Calculated properties

ZnCd2Cs3As3 (No. 189) / HSEsol / formation energy: -0.48 eV per atom